First-principles data

At the r²SCAN+rVV10 level, F-substituted m-HfO2(-111), initially bare, with 6.9 O per nm² removed and 2 F added for each (1.31 nm² surface cell) shows a shift of the vacuum level from the unmodified surface (against the potential deep in the slab) of 2.60 eV.
At the r²SCAN+rVV10 level, HCl-exposed β-Si3N4(0001) with 6.0 NH2/nm² and 6.0 NH/nm², after 0.7 HCl/nm² had adsorbed (1.50 nm² surface cell) shows a shift of the vacuum level from the unmodified surface (against the potential deep in the slab) of 0.84 eV.
At the rev-vdW-DF2//r²SCAN+rVV10 level, Cl adsorbed on clean Ge(100)-p(2×2) with tilted dimers, 4.7 atoms/nm² (1.28 nm² surface cell) (remark: r2SCAN+rVV10 missed its lab check on level shifts) shows a shift of the vacuum level from the unmodified surface (against the potential deep in the slab) of 1.20 eV.
According to RPBE//r²SCAN+rVV10, fluorinated In2O3(111) (bixbyite), 3.4 bridging F per nm², after replacing each of 2.3 O per nm² with 2 F (1.78 nm² surface cell) (remark: a rebuilt layer, which a real surface needn't reach) has a shift of the vacuum level from the unmodified surface (against the potential deep in the slab) of 0.31 eV.
According to HSE06//r²SCAN+rVV10, HCl-adsorbed a-InGaZnO4 (0.9 HCl/nm², initially bare surface) (1.16 nm² surface cell) (remark: one patch of a glass that a learned potential made) has a shift of the vacuum level from the unmodified surface (against the potential deep in the slab) of -0.10 eV.
According to r²SCAN+rVV10, initially bare rutile-phase SnO2(110) with O replaced by Cl (2 Cl per O) at an areal density of 1.6 O nm⁻² (1.29 nm² surface cell) (remark: sensitive to the slab's thickness) has a shift of the vacuum level from the unmodified surface (against the potential deep in the slab) of 0.28 eV.
According to rev-vdW-DF2//r²SCAN+rVV10, fluorinated monoclinic-phase ZrO2(001), 7.5 bridging F per nm², after adsorbing 1.9 HF per nm² (1.07 nm² surface cell) has a shift of the vacuum level from the unmodified surface (against the potential deep in the slab) of 0.22 eV.
According to HSE06//r²SCAN+rVV10, hydroxylated wurtzite ZnO(0001) with 5.6 bridging OH per nm², plus 0.9 HF per nm² adsorbed on it (1.08 nm² surface cell) (remark: a rebuilt layer, which a real surface needn't reach; the polar slab has an unscreened field) has a shift of the vacuum level from the unmodified surface (against the potential deep in the slab) of 1.05 eV.
According to r²SCAN+rVV10, the reconstructed fluorinated rutile TiO2(110) surface with terminal and bridging F, after adsorption of 0.9 HF/nm² (1.15 nm² surface cell) (remark: sensitive to the slab's thickness) has a shift of the vacuum level from the unmodified surface (against the potential deep in the slab) of -0.06 eV.
At the HSE06//r²SCAN+rVV10 level, Si(110) with one H on every top Si atom after H→Cl exchange of 2.4 per nm² (1.25 nm² surface cell) (remark: r2SCAN+rVV10 missed its lab check on level shifts) shows a shift of the vacuum level from the unmodified surface (against the potential deep in the slab) of 0.50 eV.
At the HSE06//r²SCAN+rVV10 level, 4H-SiC(0001), with one H on each top Si atom, after adsorbing 24.4 O per nm² (0.98 nm² surface cell) (remark: a rebuilt layer, which a real surface needn't reach; on the hexagonally stacked one of this polytype's two terraces; r2SCAN+rVV10 missed its lab check on level shifts) shows a shift of the vacuum level from the unmodified surface (against the potential deep in the slab) of -0.40 eV.
At the RPBE//r²SCAN+rVV10 level, initially clean MgO(100) with 5.7 adsorbed HBr molecules per nm² (1.41 nm² surface cell) (remark: a rebuilt layer, which a real surface needn't reach) shows a shift of the vacuum level from the unmodified surface (against the potential deep in the slab) of 2.69 eV.
At the HSE06//r²SCAN+rVV10 level, chlorine-exchanged hydroxylated α-Al2O3(0001) (15.3 bridging OH nm⁻², 0.7 nm⁻² of them replaced by Cl) (1.37 nm² surface cell) shows a shift of the vacuum level from the unmodified surface (against the potential deep in the slab) of 0.58 eV.
According to RPBE//r²SCAN+rVV10, O/ML-MoS2 at 5.7 O per nm² (1.40 nm² surface cell) (remark: a rebuilt layer, which a real surface needn't reach) has a shift of the vacuum level from the unmodified surface (against the potential deep in the slab) of 1.70 eV.
According to rev-vdW-DF2//r²SCAN+rVV10, initially bare diamond(100), with symmetric dimers (2×1), after adsorbing 15.8 F per nm² (1.01 nm² cell) (remark: r2SCAN+rVV10 missed its lab check on level shifts; r2SCAN+rVV10's magnetism here may be an artefact) has a shift of the vacuum level from the unmodified surface (against the potential deep in the slab) of 1.39 eV.
At the RPBE//r²SCAN+rVV10 level, rearranged hydroxylated h-La2O3(0001) (OH-terminated) + 1.7 adsorbed HCl/nm² (1.20 nm² surface cell) (remark: a rebuilt layer, which a real surface needn't reach) shows a shift of the vacuum level from the unmodified surface (against the potential deep in the slab) of 1.06 eV.
According to rev-vdW-DF2//r²SCAN+rVV10, AlN(0001) with 75% of the surface Al atoms terminated by NH2 and 25% by NH3, after adsorption of 4.0 HF/nm² (1.00 nm² surface cell) (remark: the polar slab has an unscreened field) has a shift of the vacuum level from the unmodified surface (against the potential deep in the slab) of 0.55 eV.
According to rev-vdW-DF2//r²SCAN+rVV10, the rearranged bare (010) surface of β-Ga2O3 after fluorine replaces 0.7 oxygen atoms per square nanometer in a ratio of 2 F to one O (1.37 nm² surface cell) (remark: a rebuilt layer, which a real surface needn't reach) has a shift of the vacuum level from the unmodified surface (against the potential deep in the slab) of -0.38 eV.
According to RPBE//r²SCAN+rVV10, fully dehydroxylated, siloxane-bridged α-quartz SiO2(0001) following uptake of 0.7 HF/nm² on the clean surface (1.44 nm² surface cell) (remark: a rebuilt layer, which a real surface needn't reach) has a shift of the vacuum level from the unmodified surface (against the potential deep in the slab) of -0.02 eV.